Simulation summary

When the reaction ScCp2Cl* → ScCpCl* + (Cp)* on Al/Sc-terminated Al3Sc(111) precovered with 10.3 H per nm² (lateral cell area: 2.03 nm²) is calculated with rev-vdW-DF2 (remark: DFT didn't follow the whole path), the Sc-C distance in the transition state (breaking bond) is 3.17 Å, the magnitude of the transition state's imaginary frequency (rigid slab) is 62 cm-1, the net Bader charge on the adsorbate in the transition state is -0.13 e and the zero-point correction to the forward barrier is -0.06 eV.